* WRu3Al2 intermetallic [P4/mmm], under biaxial strain of -1% in the (100) plane: HSE06 electronic DOS in a window of about ±0.2 eV centered on the Fermi energy 0.284 states/eV per atom, mean in-plane stress σ_∥ (positive = tensile) -4.178 GPa
* V2Ni2PtPd intermetallic [Pmm2], under biaxial strain of -0.5% in the (100) plane: LDA electronic DOS in a window of about ±0.2 eV centered on the Fermi energy 0.858 states/eV per atom
* LaCd5 [P6/mmm]: optB88-vdW electronic DOS in a window of about ±0.2 eV centered on the Fermi energy 0.466 states/eV per atom
* Mg4IrAuIn2 intermetallic [P-6m2]: LDA electronic DOS in a window of about ±0.2 eV centered on the Fermi energy 0.362 states/eV per atom
* dysprosium platinum silicide (DyPtSi3) [I4mm]: r2SCAN electronic DOS in a window of about ±0.2 eV centered on the Fermi energy 0.630 states/eV per atom, spin polarisation near the Fermi level -55.36 %, maximum local spin moment 4.535 μ_B
* Cu4Sn [I4/m], +1.6% biaxial strain in the (001) plane: HSE06 electronic DOS in a window of about ±0.2 eV centered on the Fermi energy 0.193 states/eV per atom, mean in-plane stress σ_∥ (positive = tensile) 0.194 GPa
* V2Ru3Cu intermetallic [P4/mmm]: AM05 electronic DOS in a window of about ±0.2 eV centered on the Fermi energy 0.507 states/eV per atom
* NiCoO2 [R-3m], on the lattice of PtCoO2: r2SCAN+rVV10 electronic DOS in a window of about ±0.2 eV centered on the Fermi energy 0.592 states/eV per atom, mean Fermi velocity ⟨v_F⟩ 1.712 10⁵ m/s, spin polarisation near the Fermi level -58.67 %, maximum local spin moment 1.059 μ_B
* zirconium palladium silicide (Zr2PdSi2) [Immm]: WC electronic DOS in a window of about ±0.2 eV centered on the Fermi energy 0.636 states/eV per atom
* strontium indium fluoride (SrInF6) [Fm-3m], using the CaInF6 cell parameters: r2SCAN electronic DOS in a window of about ±0.2 eV centered on the Fermi energy 1.847 states/eV per atom
* TlOsOCl4 [C2/m]: SCAN+rVV10 electronic DOS in a window of about ±0.2 eV centered on the Fermi energy 0.421 states/eV per atom
* Sc2NiZn intermetallic [Amm2], using the Y2NiZn cell parameters: HSE06 electronic DOS in a window of about ±0.2 eV centered on the Fermi energy 0.756 states/eV per atom, mean Fermi velocity ⟨v_F⟩ 3.298 10⁵ m/s
* TaW intermetallic [Cmmm]: MS-B86bl electronic DOS in a window of about ±0.2 eV centered on the Fermi energy 0.723 states/eV per atom, mean Fermi velocity ⟨v_F⟩ 6.649 10⁵ m/s
* lanthanum nickel copper silicide (LaNiCuSi) [P-6m2], using the SrNiCuSi cell parameters: SCAN electronic DOS in a window of about ±0.2 eV centered on the Fermi energy 0.715 states/eV per atom
* niobium nickel germanide (NbNiGe) [P63mc]: MS-B86bl electronic DOS in a window of about ±0.2 eV centered on the Fermi energy 0.568 states/eV per atom
* tungsten telluride (WTe2) [C2/m]: r2SCAN+rVV10 electronic DOS in a window of about ±0.2 eV centered on the Fermi energy 0.177 states/eV per atom, ΔE relative to R3m -34.20 meV/atom